Simulation summary

[r2SCAN+rVV10] vacuum-separated Hf0.5Zr0.5O2 (011) slab containing 8 cation planes and constructed from the nonpolar orthorhombic structure (space group Pbcn), 2 H2O adsorbed on each side of the slab per 38 Å² cell, Hf and Zr on alternating planes, indexed to a 4.9 × 5.7 × 5.2 Å bulk cell (remark: not checked against measurements; it may have no barrier to the lower form; sensitive to the arrangement of H; only metastable): change from the bulk in the spacing between cation layers 1 and 2 (counted from the face with the higher vacuum level) = -5.9 %, change from the bulk in the spacing between cation layers 2 and 3 (counted from the face with the higher vacuum level) = 0.2 %, change from the bulk in the spacing between cation layers 3 and 4 (counted from the face with the higher vacuum level) = 0.8 %, change from the bulk in the spacing between cation layers 4 and 5 (counted from the face with the higher vacuum level) = -1.4 %, change from the bulk in the spacing between cation layers 5 and 6 (counted from the face with the higher vacuum level) = 0.1 %, change from the bulk in the spacing between cation layers 6 and 7 (counted from the face with the higher vacuum level) = -0.7 %